With DFT (PBEsol), we obtain for the RuCoCu2 (11-20) surface in P3m1, #156 (3.9 Å thick film) a work function of 4.47 eV. With PET-OMAD-S (machine-learned potential), we obtain for the (101) surface of θ-Al2Cu in I4/mcm (9.5 Å film) a γ_surf of 1.23 J/m^2. With MACE-MPA-0 (machine-learned potential), we obtain for MgCdZn2O4 in Amm2 a cell volume per atom of 14.1 A^3/atom. With r2SCAN meta-GGA, we obtain for a neutral P-on-Al antisite (next to 4 P) in Al4P3As in P-4m2 (under +1.5% of biaxial strain in the (001) plane, 32-atom cell) (remark: doubtful) a theoretical maximum gap around the Fermi energy of 0.615 eV. With optB88-vdW, we obtain for a neutral v_{S} center (site 2 of 8) in TaWMo2S8 in P3m1, #156 (36-atom supercell, referenced to the pure elements) (remark: doubtful: it includes the strain energy of another functional's geometry) a defect formation energy of 3.26 eV. With HSE06@PBE, we obtain for a neutral Hf_{Zr} center in HfZrO4 (HZO) in P21/m, #11 (24-atom supercell) a theoretical maximum gap around the Fermi energy of 6.316 eV and a theoretical occupied-unoccupied gap of 6.316 eV. With PBE+D3(BJ), we obtain for a sheet of BiSbTe3 in R3m (3 layers) a cleaving energy of 0.47 J/m^2. Calculations on the (001) surface of BaLa2HfO6 in P21/c (8.7 Å film) with DFT (PBEsol) yield an average nearest-neighbor distance of 2.171 Å, a film thickness t from the outermost nuclear positions of 8.013 Å and a shortest interatomic distance of 2.008 Å. With DFT (PBEsol), we obtain for a C_{N} center (site 2 of 4) in Si2GeN4 in P21/m, #11 (substituted fraction x = 1/16) an energy of substitution of 3.45 eV. With DFT (PBEsol), we obtain for the (010) surface of Rb2Pd3Se4 in Fddd (8.3 Å film) a work function of 4.41 eV. With WC, we obtain for the rock-salt magnesium sulphide (001) surface in Fm-3m, #225 (7.8 Å thick film) (remark: doubtful: it includes the strain energy of another functional's geometry) a γ_surf of 0.50 J/m^2. Calculations on a Sb_{Se} center in Mg2HgS2Se in P3m1, #156 (substituted fraction x = 1/4) with HSE06 hybrid DFT (remark: doubtful) yield a theoretical maximum gap around the Fermi energy of 0.947 eV, a cell spin magnetic moment of 0.000 μ_B and a largest atomic spin magnetic moment of 0.000 μ_B.